Calculated properties

## near-interface H-decorated B_C defect in the polar-face SiO2/4H-SiC stack, depth 1.3 Å in the 4H-SiC, SiO2 on Si-face (0001), interface 1
HISS results
remark: one site in one model; its depth differs with its charge; the same calculation in HSE06 missed its lab check
(+1/0) charge transition level above the VBM of 4H-SiC: 0.31 eV